We ran HISS on V_O–F complex near the a-SiO<sub>2</sub>/a-InGaZnO<sub>4</sub> interface, model 2 (0.5 Å into the a-InGaZnO<sub>4</sub> from interface 2) (remark: one site in one model; the defect moves or rebonds away from this site; a lower structure may be missing; not checked against measurements) and found that its energy gain on capture of a free F atom (positive if bound), Fermi level at the a-InGaZnO<sub>4</sub> valence band maximum is 1.89 eV, its E<sub>b</sub>(F) at E<sub>F</sub> = midgap of a-InGaZnO<sub>4</sub> (vs. free F atom, E<sub>b</sub> > 0 means bound) is 3.66 eV and its binding energy of F relative to a free F atom (positive if bound), Fermi level at the CBM of amorphous InGaZnO<sub>4</sub> is 5.44 eV.
When oxygen-vacancy–fluorine complex near the interface of an amorphous HfO<sub>2</sub> film on amorphous InGaZnO<sub>4</sub> (6.3 Å into the a-InGaZnO<sub>4</sub> from interface 1) is calculated with HSE06 (remark: one site in one model; not checked against measurements), the dissociation energy for release of a free F atom, defect charge q = +1 in both initial and final states is 5.82 eV.
When an O vacancy with added F near the interface of amorphous HfO2 on monolayer WSe2 (2.0 Å into the a-HfO<sub>2</sub> from interface 1) is calculated with HSE06+D3(BJ) (remark: one site in one model; the defect moves or rebonds away from this site; includes a wider rearrangement of the stack; a lower structure may be missing; not checked against measurements), the binding energy (positive if bound) relative to a free F atom (Fermi level at the VBM of monolayer WSe2) is 5.52 eV, the binding energy (positive if bound) relative to a free F atom (Fermi level at mid-gap of monolayer WSe2) is 6.39 eV and the binding energy (positive if bound) relative to a free F atom (Fermi level at the CBM of monolayer WSe2) is 7.27 eV.
When an O vacancy with added F near the interface of amorphous HfO2 on amorphous In3GaZn2O8 (0.1 Å into the amorphous HfO2 from interface 1) is calculated with HSE06 (remark: one site in one model; a lower structure may be missing; not checked against measurements), the energy gain on capture of a free F atom (positive if bound), Fermi level at the a-In<sub>3</sub>GaZn<sub>2</sub>O<sub>8</sub> valence band maximum is 2.16 eV, the E<sub>b</sub>(F) at E<sub>F</sub> = midgap of a-In<sub>3</sub>GaZn<sub>2</sub>O<sub>8</sub> (vs. free F atom, E<sub>b</sub> > 0 means bound) is 3.29 eV and the binding energy of F relative to a free F atom (positive if bound), Fermi level at the CBM of amorphous In<sub>3</sub>GaZn<sub>2</sub>O<sub>8</sub> is 4.42 eV.
We ran r2SCAN on an O vacancy with added F near the interface of amorphous HfO2 on amorphous InGa3Zn2O8 (0.7 Å into the amorphous InGa3Zn2O8 from interface 2) (remark: one site in one model; a lower structure may be missing; not checked against measurements) and found that its energy gain on capture of a free F atom (positive if bound), Fermi level at the a-InGa<sub>3</sub>Zn<sub>2</sub>O<sub>8</sub> valence band maximum is 3.50 eV, its E<sub>b</sub>(F) at E<sub>F</sub> = midgap of a-InGa<sub>3</sub>Zn<sub>2</sub>O<sub>8</sub> (vs. free F atom, E<sub>b</sub> > 0 means bound) is 4.36 eV and its binding energy of F relative to a free F atom (positive if bound), Fermi level at the CBM of amorphous InGa<sub>3</sub>Zn<sub>2</sub>O<sub>8</sub> is 5.21 eV.
When an N vacancy with added F near the interface of SiO2 on the polar faces of GaN (interface 1 (SiO<sub>2</sub> on Ga-polar GaN(0001)), 1.3 Å into the GaN) is calculated with HISS (remark: one site in one model; the defect moves or rebonds away from this site; includes a wider rearrangement of the stack; its rebonding leaves an atom further out short of a bond; its depth differs with its charge; not checked against measurements), the dissociation energy for release of a free F atom, defect charge q = +2 in both initial and final states is 4.54 eV, the binding energy of F in the p-type limit (E<sub>F</sub> at the GaN VBM, free-atom reference, positive if bound) is 2.11 eV and the BE w.r.t. free F atom (positive = bound, midgap E<sub>F</sub> in GaN) is 4.14 eV.
When a Si dangling bond (backed by two O and one Ge) with added F near the interface of SiO2 on Ge(001) (1.1 Å into the a-SiO<sub>2</sub> from interface 2) is calculated with r2SCAN (remark: one site in one model; a nearby site is lower; a lower state of another sort isn't counted; the site was built around H, so may be tight; a lower structure may be missing; not checked against measurements), the dissociation energy for release of a free F atom, defect charge q = 0 in both initial and final states is 6.56 eV.
When N substituting for O, with F added, near the a-Al<sub>2</sub>O<sub>3</sub>/a-InGaZnO<sub>4</sub> interface (2.5 Å into the a-InGaZnO<sub>4</sub> from interface 1) is calculated with HISS (remark: one site in one model; a nearby site is lower; a lower state of another sort isn't counted; includes a wider rearrangement of the stack; not checked against measurements), the dissociation energy for release of a free F atom, defect charge q = +2 in both initial and final states is 3.32 eV.
When a Ge DB (back bonds: 2 Ge, 1 O) + F near the Al<sub>2</sub>O<sub>3</sub>/Ge(001) interface (d = 0.8 Å into Ge, interface 1: upper Ge(001)/Al<sub>2</sub>O<sub>3</sub>) is calculated with HISS (remark: one site in one model; the site was built around H, so may be tight; a lower structure may be missing; the passivant also bonds to other atoms; not checked against measurements), the dissociation energy for release of a free F atom, defect charge q = 0 in both initial and final states is 5.10 eV, the E<sub>bind</sub> (isolated F atom reference, E<sub>F</sub> = E<sub>VBM</sub>(Ge), > 0 if bound) is 5.10 eV, the binding energy E<sub>b</sub> with respect to a free F atom (E<sub>F</sub> at Ge mid-gap, E<sub>b</sub> > 0 if bound) is 4.94 eV and the binding energy relative to an isolated F atom with the Fermi level at the Ge conduction band minimum (positive = bound) is 4.47 eV.
When a regular C-C bond with added F near the interface of SiO2 on the polar faces of 4H-SiC (model 4) (Si-face (0001) 4H-SiC under study at interface 1 with SiO<sub>2</sub>, defect depth 1.1 Å in the 4H-SiC) is calculated with HSE06 (remark: one site in one model; the passivant doesn't stay bonded at the defect; the defect moves or rebonds away from this site; not checked against measurements), the dissociation energy for release of a free F atom, defect charge q = 0 in both initial and final states is 1.89 eV.
We ran HISS on an O vacancy with added F near the interface of amorphous HfO2 on amorphous InGaZn4O7 (5.4 Å into the amorphous HfO2 from interface 1) (remark: one site in one model; not checked against measurements) and found that its dissociation energy for release of a free F atom, defect charge q = +1 in both initial and final states is 7.33 eV.
When oxygen-vacancy–fluorine complex near the interface of an amorphous HfO<sub>2</sub> film on amorphous In<sub>2</sub>O<sub>3</sub> (0.6 Å into the a-In<sub>2</sub>O<sub>3</sub> from interface 1) is calculated with HSE06 (remark: one site in one model; a lower structure may be missing; not checked against measurements), the energy gain on capture of a free F atom (positive if bound), Fermi level at the a-In<sub>2</sub>O<sub>3</sub> valence band maximum is 2.55 eV, the E<sub>b</sub>(F) at E<sub>F</sub> = midgap of a-In<sub>2</sub>O<sub>3</sub> (vs. free F atom, E<sub>b</sub> > 0 means bound) is 3.57 eV and the binding energy of F relative to a free F atom (positive if bound), Fermi level at the CBM of amorphous In<sub>2</sub>O<sub>3</sub> is 4.59 eV.